With PBEsol, we obtain for Nb3TiSi2Sn2 [P-6m2] a longitudinal wave speed cL in a polycrystal of 5.447 km/s, a transverse sound velocity vt of the polycrystalline aggregate of 2.822 km/s and a θD from elastic constants of 355.1 K.